Calculated properties

DFT (r2SCAN) run on Mg2LaPt2 [I4/mmm, tetragonal], (100) slab, 4.1 Å thick layer (remark: doubtful) finished: DOS near E_F (about ±0.2 eV) = 0.527 states/eV per atom
vdW-DF3-opt2 run on Sc6FeSe2 [P-62m, hexagonal], (10-10) slab, 12.7 Å thick layer finished: DOS near E_F (about ±0.2 eV) = 1.011 states/eV per atom
DFT (r2SCAN) run on InNiO3 [Pnma, orthorhombic], (001) slab, 10.2 Å thick layer finished: DOS near E_F (about ±0.2 eV) = 0.159 states/eV per atom, spin polarization near the Fermi level = 98.50 %, largest atomic spin magnetic moment = 0.939 μ_B
DFT (LDA) run on PdNi5 [P-3m1], (10-10) surface, 4.4 Å film finished: DOS near E_F (about ±0.2 eV) = 2.049 states/eV per atom, spin polarization near the Fermi level = -80.08 %, largest atomic spin magnetic moment = 0.832 μ_B
BLYP run on TiNb [Pm-3m, cubic] finished: DOS near E_F (about ±0.2 eV) = 1.996 states/eV per atom, average Fermi velocity = 3.796 10⁵ m/s
hybrid DFT (HSE06) run on ScCoC2, (100) film, about 12 Å thick, with Ni for the outermost Co finished: DOS near E_F (about ±0.2 eV) = 0.255 states/eV per atom
DFT (r2SCAN) run on Ti2Si [I4/mcm, tetragonal], (100) slab, 15.2 Å thick layer finished: DOS near E_F (about ±0.2 eV) = 0.653 states/eV per atom
DFT (PBEsol) run on Ba2CaNbO6 [C2/m, monoclinic], (010) slab, 11.9 Å thick layer finished: DOS near E_F (about ±0.2 eV) = 0.985 states/eV per atom
MS0 run on NiAl5 [P-3m1], (10-10) surface, 7.3 Å film finished: DOS near E_F (about ±0.2 eV) = 0.474 states/eV per atom
HISS run on Sr3Bi2O [Cmcm, orthorhombic], (110) slab, 11.3 Å thick layer (remark: doubtful) finished: DOS near E_F (about ±0.2 eV) = 0.118 states/eV per atom
hybrid DFT (HSE06) run on Fe2Co [I4/mmm, tetragonal], (110) slab, 4.0 Å thick layer (remark: doubtful: the cells may be in different spin or electronic states, so their differences needn't come from the stated change) finished: DOS near E_F (about ±0.2 eV) = 0.422 states/eV per atom, spin polarization near the Fermi level = -54.82 %, largest atomic spin magnetic moment = 3.237 μ_B
hybrid DFT (HSE06) run on LaPdCuSn2 [P21/m, monoclinic], (010) slab, 6.7 Å thick layer finished: DOS near E_F (about ±0.2 eV) = 0.565 states/eV per atom
rVV10 run on InBi2Te4 [R-3m, rhombohedral] finished: DOS near E_F (about ±0.2 eV) = 0.523 states/eV per atom
hybrid DFT (HSE06) run on RhAu4 [I4/m], (100) surface, 9.5 Å film finished: DOS near E_F (about ±0.2 eV) = 0.511 states/eV per atom
HISS run on molybdenum disilicide [Pnma, orthorhombic], (001) slab, 4.2 Å thick layer finished: DOS near E_F (about ±0.2 eV) = 0.186 states/eV per atom
DFT (r2SCAN) run on dihafnium sulfide [P63/mmc, hexagonal], (10-11) slab, 11.2 Å thick layer finished: DOS near E_F (about ±0.2 eV) = 0.572 states/eV per atom
OFR2 run on Co2Ga2Ge [P-3m1] finished: DOS near E_F (about ±0.2 eV) = 0.663 states/eV per atom
HSE12s run on BaCu2Ga5 [Immm, orthorhombic], (010) slab, 10.6 Å thick layer finished: DOS near E_F (about ±0.2 eV) = 0.278 states/eV per atom
hybrid DFT (HSE06) run on Y2ScGa6 [P6/mmm, hexagonal] finished: DOS near E_F (about ±0.2 eV) = 0.369 states/eV per atom
DFT (r2SCAN) run on ZrTa2Nb3 [P4/mmm, tetragonal] finished: DOS near E_F (about ±0.2 eV) = 1.465 states/eV per atom
DFT (PBEsol) run on HfZrGa2 [I41md] finished: DOS near E_F (about ±0.2 eV) = 0.517 states/eV per atom, Voigt–Reuss–Hill shear modulus = 82.50 GPa, modulus of elasticity (Hill average) = 204.1 GPa, C11 = 209.3 GPa, C12 = 97.83 GPa, C13 = 66.81 GPa
DFT (r2SCAN) run on Mn3N, (11-20) surface slab, thickness ≈ 8 Å, Fe substituted for the outermost Mn (remark: doubtful) finished: DOS near E_F (about ±0.2 eV) = 0.642 states/eV per atom, spin polarization near the Fermi level = -3.77 %, largest atomic spin magnetic moment = 2.925 μ_B
DFT (r2SCAN) run on MgRuIrGe [F-43m, cubic] finished: DOS near E_F (about ±0.2 eV) = 0.322 states/eV per atom, average Fermi velocity = 7.558 10⁵ m/s
hybrid DFT (HSE06) run on Sc2ZnAl2 [P4/mbm, tetragonal], (100) slab, 13.1 Å thick layer finished: DOS near E_F (about ±0.2 eV) = 0.563 states/eV per atom